Compound  Symmetry  Method  Remark  Result  experiment
BiBaF5  C2/c, No. 15  HSE06 hybrid DFT  -  theoretical smallest direct band-gap energy Eg,dir 5.87 eV; theoretical SOC-corrected band gap 5.02 eV; theoretical lowest direct bandgap including spin-orbit interaction 5.02 eV  -
Na3La3PaS8  R-3m  HSE06 hybrid DFT  -  theoretical smallest direct band-gap energy Eg,dir 1.68 eV  -
MgCs3Br5  I4/mcm, No. 140  HSE06 hybrid DFT  -  theoretical smallest direct band-gap energy Eg,dir 5.19 eV; theoretical SOC-corrected band gap 5.04 eV; theoretical lowest direct bandgap including spin-orbit interaction 5.04 eV  -
K2PrZrP3O12  P2_13, No. 198  HSE06 hybrid DFT  4f levels left out  theoretical smallest direct band-gap energy Eg,dir 6.44 eV  -
CrIn2S4  Imma, No. 74  HSE06 hybrid DFT  -  theoretical smallest direct band-gap energy Eg,dir 0.66 eV  -
C22H8F8I4  P-1, No. 2  HSE06 hybrid DFT  -  theoretical smallest direct band-gap energy Eg,dir 3.88 eV; theoretical SOC-corrected band gap 3.81 eV; theoretical lowest direct bandgap including spin-orbit interaction 3.88 eV  -
C16H14BaO8  C2/c  HSE06 hybrid DFT  -  theoretical smallest direct band-gap energy Eg,dir 4.21 eV; theoretical SOC-corrected band gap 4.19 eV  -
Li2CdNpF8  I-4  HSE06 hybrid DFT  -  theoretical smallest direct band-gap energy Eg,dir 3.97 eV  -
ScCuSe2  C2/m, No. 12  HSE06 hybrid DFT  -  theoretical smallest direct band-gap energy Eg,dir 1.39 eV; theoretical SOC-corrected band gap 1.31 eV  -
K3La2BiTe6  C2/m  r2SCAN+rVV10  -  theoretical smallest direct band-gap energy Eg,dir 2.57 eV; theoretical SOC-corrected band gap 1.67 eV  -
Cr4NiZnS8  F-43m, No. 216  HSE06 hybrid DFT  -  theoretical smallest direct band-gap energy Eg,dir 1.81 eV  -
Al2S3  Fddd, No. 70  HSE06 hybrid DFT  -  theoretical smallest direct band-gap energy Eg,dir 2.69 eV; theoretical SOC-corrected band gap 2.48 eV  Al2S3 (α, P61): band gap = 4.1 eV (300 K)
TcCaCl6  C2/m, No. 12  HSE06 hybrid DFT  -  theoretical smallest direct band-gap energy Eg,dir 3.14 eV  -
ilesite (MnSO4·4H2O)  -  HSE06 hybrid DFT  -  theoretical smallest direct band-gap energy Eg,dir 5.55 eV  -
IrCuCa2O6  P-1, No. 2  r2SCAN meta-GGA  -  theoretical smallest direct band-gap energy Eg,dir 0.56 eV; theoretical SOC-corrected band gap 0.28 eV  -
RbKB2F8  R-3m, No. 166  HSE06 hybrid DFT  -  theoretical smallest direct band-gap energy Eg,dir 10.30 eV; theoretical SOC-corrected band gap 10.29 eV  -
Ba6AsSe3S2  C2/m, No. 12  r2SCAN+rVV10  -  theoretical smallest direct band-gap energy Eg,dir 0.59 eV  -
La2ZnO4  C2/m  HSE06 hybrid DFT  -  theoretical smallest direct band-gap energy Eg,dir 4.67 eV; theoretical SOC-corrected band gap 4.63 eV  -
CaAmV2O8  I-4m2  HSE06 hybrid DFT  -  theoretical smallest direct band-gap energy Eg,dir 2.20 eV  -
Sr2GeS4  Pnma  r2SCAN+rVV10  -  theoretical smallest direct band-gap energy Eg,dir 2.96 eV  -
CsC2N7O6  P-1  HSE06 hybrid DFT  -  theoretical smallest direct band-gap energy Eg,dir 3.87 eV; theoretical SOC-corrected band gap 3.87 eV  -
SrBa3Cl4F4  P4mm, No. 99  r2SCAN meta-GGA  -  theoretical smallest direct band-gap energy Eg,dir 5.92 eV  -
double perovskite NbInCa2O6  -  GW (G0W0@r2SCAN)  -  theoretical smallest direct band-gap energy Eg,dir 5.71 eV; quasiparticle residue at the top of the valence band 0.76; Z factor at the conduction band edge 0.80; theoretical SOC-corrected band gap 5.53 eV; theoretical lowest direct bandgap including spin-orbit interaction 5.71 eV  -
HgNa2K2As2  R-3m, No. 166  HSE06 hybrid DFT  -  theoretical smallest direct band-gap energy Eg,dir 1.35 eV; theoretical SOC-corrected band gap 1.26 eV; theoretical lowest direct bandgap including spin-orbit interaction 1.26 eV  -
WTeBr9  P2_1/m, No. 11  HSE06 hybrid DFT  -  theoretical smallest direct band-gap energy Eg,dir 1.11 eV  -
PbNa2TeO6  Pnn2, No. 34  r2SCAN meta-GGA  -  theoretical smallest direct band-gap energy Eg,dir 1.63 eV; theoretical SOC-corrected band gap 1.65 eV  -
Pb2NaRbAs2  P3m1, No. 156  HSE06 hybrid DFT  -  theoretical smallest direct band-gap energy Eg,dir 0.78 eV; theoretical SOC-corrected band gap 0.31 eV; theoretical lowest direct bandgap including spin-orbit interaction 0.39 eV  -
CuKF4  P2_1/c, No. 14  HSE06 hybrid DFT  -  theoretical smallest direct band-gap energy Eg,dir 3.62 eV; theoretical SOC-corrected band gap 3.56 eV  -
CH5FO4PSc  P2_12_12_1, No. 19  r2SCAN+rVV10  -  theoretical smallest direct band-gap energy Eg,dir 5.49 eV  -
ordered InTe0.5S2.5  P1, No. 1  GW (G0W0@r2SCAN)  -  theoretical smallest direct band-gap energy Eg,dir 3.00 eV; quasiparticle residue at the top of the valence band 0.74; Z factor at the conduction band edge 0.78; theoretical SOC-corrected band gap 2.81 eV; theoretical lowest direct bandgap including spin-orbit interaction 2.95 eV  -
Au2Cs6BrCl3  C2/m, No. 12  HSE06 hybrid DFT  -  theoretical smallest direct band-gap energy Eg,dir 3.88 eV; theoretical SOC-corrected band gap 3.71 eV; theoretical lowest direct bandgap including spin-orbit interaction 3.85 eV  -
Bi2TeI  R-3m, No. 166  HSE06 hybrid DFT  -  theoretical smallest direct band-gap energy Eg,dir 0.27 eV; theoretical SOC-corrected band gap 0.00 eV  -